Computed values

rutile MgF2, Sb-on-Mg substitution (Sb_Mg), chemical potentials referenced to the elemental phases | HSE06 (remark: not checked against measurements) | formation energy ΔE_f with the Fermi level at the center of the bandgap: 6.46 eV | preferred defect charge q with the electron chemical potential at mid-gap: 1 e | ΔE_f(q = +3) with the Fermi energy at the VBM: -2.48 eV | ΔE_f(q = +2) with the Fermi energy at the VBM: -0.39 eV | ΔE_f(q = +1) with the Fermi energy at the VBM: 1.73 eV | ΔE_f(q = 0) with the Fermi energy at the VBM: 8.47 eV
rhombohedral GeTe, Na-on-Ge substitution (Na_Ge), chemical potentials referenced to the elemental phases | rev-vdW-DF2 with HSE06 band edges (remark: not checked against measurements) | formation energy ΔE_f with the Fermi level at the center of the bandgap: -1.40 eV | preferred defect charge q with the electron chemical potential at mid-gap: -1 e
cubic SrTiO3 (space group Pm-3m), P on Ti's site, with the pure elements as reservoirs | r2SCAN with HSE06 band edges (remark: not checked against measurements) | formation energy ΔE_f with the Fermi level at the center of the bandgap: 3.75 eV | preferred defect charge q with the electron chemical potential at mid-gap: 1 e
zinc-blende AlP (space group F-43m, #216), Fe-on-Al substitution (Fe_Al), chemical potentials referenced to the elemental phases | rev-vdW-DF2 with HSE06 band edges (remark: not checked against measurements) | formation energy ΔE_f with the Fermi level at the center of the bandgap: 2.39 eV | preferred defect charge q with the electron chemical potential at mid-gap: 0.00 e
MgAl2O4 spinel, Cr-on-Mg substitution (Cr_Mg), chemical potentials referenced to the elemental phases | rev-vdW-DF2 with HSE06 band edges (remark: not checked against measurements) | formation energy ΔE_f with the Fermi level at the center of the bandgap: 3.62 eV | preferred defect charge q with the electron chemical potential at mid-gap: 1 e
zinc-blende GaP (space group F-43m), Fe on Ga's site, with the pure elements as reservoirs | rev-vdW-DF2 with HSE06 band edges (remark: not checked against measurements) | formation energy ΔE_f with the Fermi level at the center of the bandgap: 1.52 eV | preferred defect charge q with the electron chemical potential at mid-gap: -1 e
zinc-blende CdS (space group F-43m, #216), As-on-Cd substitution (As_Cd), chemical potentials referenced to the elemental phases | rev-vdW-DF2 with HSE06 band edges (remark: not checked against measurements) | formation energy ΔE_f with the Fermi level at the center of the bandgap: 1.75 eV | preferred defect charge q with the electron chemical potential at mid-gap: 1 e
B-Nb2O5 (space group C2/c), interstitial Ru, with the pure elements as reservoirs | HSE06 (remark: a lower state may be missing; a hybrid suits this metal reservoir poorly; not checked against measurements) | formation energy ΔE_f with the Fermi level at the center of the bandgap: -1.20 eV | preferred defect charge q with the electron chemical potential at mid-gap: 3 e | ΔE_f(q = +5) with the Fermi energy at the VBM: -10.88 eV | ΔE_f(q = +4) with the Fermi energy at the VBM: -9.38 eV | ΔE_f(q = +3) with the Fermi energy at the VBM: -7.46 eV | ΔE_f(q = +2) with the Fermi energy at the VBM: -5.20 eV
wurtzite GaN (space group P63mc, #186), Mg interstitial (Mg_i), chemical potentials referenced to the elemental phases | r2SCAN with HSE06 band edges (remark: a lower state may be missing; not checked against measurements) | formation energy ΔE_f with the Fermi level at the center of the bandgap: 2.26 eV | preferred defect charge q with the electron chemical potential at mid-gap: 2 e
B-Ta2O5, Pt-on-Ta substitution (Pt_Ta), chemical potentials referenced to the elemental phases | rev-vdW-DF2 with HSE06 band edges (remark: not checked against measurements) | formation energy ΔE_f with the Fermi level at the center of the bandgap: 9.02 eV | preferred defect charge q with the electron chemical potential at mid-gap: -1 e
α-Si3N4 (space group P31c, #159), B interstitial (B_i), chemical potentials referenced to the elemental phases | rev-vdW-DF2 with HSE06 band edges (remark: a lower state may be missing; the guest may have taken a host atom's site; not checked against measurements) | formation energy ΔE_f with the Fermi level at the center of the bandgap: 4.40 eV | preferred defect charge q with the electron chemical potential at mid-gap: 1 e
diamond-cubic Ge, P interstitial (P_i), chemical potentials referenced to the elemental phases | rev-vdW-DF2 with HSE06 band edges (remark: an unsure finite-size correction; a lower state may be missing; not checked against measurements) | formation energy ΔE_f with the Fermi level at the center of the bandgap: 3.27 eV | preferred defect charge q with the electron chemical potential at mid-gap: 1 e
In3AlAs4 (space group P-43m), Co on Al's site, an ordered alloy, with the pure elements as reservoirs | rev-vdW-DF2 with HSE06 band edges (remark: not checked against measurements) | formation energy ΔE_f with the Fermi level at the center of the bandgap: 2.35 eV | preferred defect charge q with the electron chemical potential at mid-gap: -1 e
tetragonal HfO2, Li interstitial (Li_i), chemical potentials referenced to the elemental phases | rev-vdW-DF2 with HSE06 band edges (remark: a lower state may be missing; not checked against measurements) | formation energy ΔE_f with the Fermi level at the center of the bandgap: -0.45 eV | preferred defect charge q with the electron chemical potential at mid-gap: 1 e
2H-WSe2 (space group P63/mmc, #194), vanadium-on-W substitution, chemical potentials referenced to the elemental phases | r2SCAN+rVV10 with HSE06 band edges (remark: not checked against measurements) | formation energy ΔE_f with the Fermi level at the center of the bandgap: -0.83 eV | preferred defect charge q with the electron chemical potential at mid-gap: -1 e
sapphire (Al2O3), Co-on-Al substitution (Co_Al), chemical potentials referenced to the elemental phases | rev-vdW-DF2 with HSE06 band edges (remark: not checked against measurements) | formation energy ΔE_f with the Fermi level at the center of the bandgap: 5.32 eV | preferred defect charge q with the electron chemical potential at mid-gap: 0.00 e
wurtzite ZnO (space group P63mc), interstitial Cr, with the pure elements as reservoirs | rev-vdW-DF2 with HSE06 band edges (remark: a lower state may be missing; an unsure finite-size correction; not checked against measurements) | formation energy ΔE_f with the Fermi level at the center of the bandgap: 0.52 eV | preferred defect charge q with the electron chemical potential at mid-gap: 3 e
MgO (space group Fm-3m), Se on O's site, with the pure elements as reservoirs | r2SCAN with HSE06 band edges (remark: not checked against measurements) | formation energy ΔE_f with the Fermi level at the center of the bandgap: 7.58 eV | preferred defect charge q with the electron chemical potential at mid-gap: 0.00 e
CuAu-ordered Ga0.5Al0.5As (space group P-4m2, #115), Si-on-As substitution (Si_As), chemically ordered alloy, elemental reservoirs (Δμ_i = 0 for all species) | r2SCAN with HSE06 band edges (remark: not checked against measurements) | formation energy ΔE_f with the Fermi level at the center of the bandgap: 1.55 eV | preferred defect charge q with the electron chemical potential at mid-gap: -1 e
4H-SiC (space group P63mc), Ta on Si's site, on the 2a site with 4 C neighbours at a mean 1.88 Å, with the pure elements as reservoirs | r2SCAN with HSE06 band edges (remark: not checked against measurements) | formation energy ΔE_f with the Fermi level at the center of the bandgap: 2.28 eV | preferred defect charge q with the electron chemical potential at mid-gap: 1 e
ZnInGaO4 (space group R3m, #160), As-on-Zn substitution (As_Zn), chemical potentials referenced to the elemental phases | HSE06 (remark: not checked against measurements) | formation energy ΔE_f with the Fermi level at the center of the bandgap: -0.69 eV | preferred defect charge q with the electron chemical potential at mid-gap: 3 e | ΔE_f(q = +3) with the Fermi energy at the VBM: -5.24 eV
ordered Hf0.5Zr0.5O2 (space group P-1, #2), As-on-O substitution (As_O), chemically ordered alloy, 2i lattice site, neighbour shell of 1 Hf, 2 Zr and 1 O with mean radius 2.20 Å, atoms exchanged with the pure elemental phases | rev-vdW-DF2 with HSE06 band edges (remark: not checked against measurements) | formation energy ΔE_f with the Fermi level at the center of the bandgap: 7.92 eV | preferred defect charge q with the electron chemical potential at mid-gap: 1 e
3R-MoS2, Ge-on-Mo substitution (Ge_Mo), chemical potentials referenced to the elemental phases | HSE06 (remark: a hybrid suits this metal reservoir poorly; not checked against measurements) | formation energy ΔE_f with the Fermi level at the center of the bandgap: 5.07 eV | preferred defect charge q with the electron chemical potential at mid-gap: -2 e | ΔE_f(q = 0) with the Fermi energy at the VBM: 5.59 eV | ΔE_f(q = -1) with the Fermi energy at the VBM: 5.77 eV | ΔE_f(q = -2) with the Fermi energy at the VBM: 6.41 eV
Y3Al5O12 garnet, Ni-on-Al substitution (Ni_Al), 16a site, 6-fold coordinated by O, average neighbour distance 1.92 Å, with elemental reservoirs | HSE06 (remark: a hybrid suits this metal reservoir poorly; not checked against measurements) | formation energy ΔE_f with the Fermi level at the center of the bandgap: 4.82 eV | preferred defect charge q with the electron chemical potential at mid-gap: -1 e | ΔE_f(q = +1) with the Fermi energy at the VBM: 4.39 eV | ΔE_f(q = 0) with the Fermi energy at the VBM: 5.87 eV | ΔE_f(q = -1) with the Fermi energy at the VBM: 7.96 eV
ferroelectric LiNbO3 (space group R3c), interstitial Zn, with the pure elements as reservoirs | r2SCAN with HSE06 band edges (remark: a lower state may be missing; the guest may have taken a host atom's site; not checked against measurements) | formation energy ΔE_f with the Fermi level at the center of the bandgap: -1.50 eV | preferred defect charge q with the electron chemical potential at mid-gap: 2 e
cubic AlSb, Sn-on-Sb substitution (Sn_Sb), chemical potentials referenced to the elemental phases | r2SCAN+rVV10 with HSE06 band edges (remark: not checked against measurements) | formation energy ΔE_f with the Fermi level at the center of the bandgap: 0.99 eV | preferred defect charge q with the electron chemical potential at mid-gap: -1 e
rutile GeO2 (space group P42/mnm, #136), Zr-on-Ge substitution (Zr_Ge), chemical potentials referenced to the elemental phases | r2SCAN with HSE06 band edges (remark: not checked against measurements) | formation energy ΔE_f with the Fermi level at the center of the bandgap: -4.28 eV | preferred defect charge q with the electron chemical potential at mid-gap: 0.00 e
zinc-blende GaSb (space group F-43m), Mo on Ga's site, with the pure elements as reservoirs | HSE06 (remark: an unsure finite-size correction; a hybrid suits this metal reservoir poorly; not checked against measurements) | formation energy ΔE_f with the Fermi level at the center of the bandgap: 2.95 eV | preferred defect charge q with the electron chemical potential at mid-gap: 0.00 e | ΔE_f(q = +1) with the Fermi energy at the VBM: 2.70 eV | ΔE_f(q = 0) with the Fermi energy at the VBM: 2.95 eV | ΔE_f(q = -1) with the Fermi energy at the VBM: 3.64 eV
zinc-blende InAs, Se-on-As substitution (Se_As), chemical potentials referenced to the elemental phases | rev-vdW-DF2 with HSE06 band edges (remark: not checked against measurements) | formation energy ΔE_f with the Fermi level at the center of the bandgap: -0.84 eV | preferred defect charge q with the electron chemical potential at mid-gap: 1 e
ScAl7N8 (space group Cm), Hf on Al's site, an ordered alloy, on the 2a site with 4 N neighbours at a mean 1.91 Å, with the pure elements as reservoirs | r2SCAN with HSE06 band edges (remark: not checked against measurements) | formation energy ΔE_f with the Fermi level at the center of the bandgap: 0.04 eV | preferred defect charge q with the electron chemical potential at mid-gap: 1 e
Al7BN8 (space group Cm, #8), Zn-on-Al substitution (Zn_Al), ordered alloy, 4b site with 4 N nearest neighbors at an average distance of 1.90 Å, chemical potentials set to those of the pure elements | r2SCAN with HSE06 band edges (remark: not checked against measurements) | formation energy ΔE_f with the Fermi level at the center of the bandgap: 3.18 eV | preferred defect charge q with the electron chemical potential at mid-gap: -1 e
cristobalite-like GeSe2 (space group I-42d), N on Se's site, with the pure elements as reservoirs | rev-vdW-DF2 with HSE06 band edges (remark: not checked against measurements) | formation energy ΔE_f with the Fermi level at the center of the bandgap: 1.85 eV | preferred defect charge q with the electron chemical potential at mid-gap: -1 e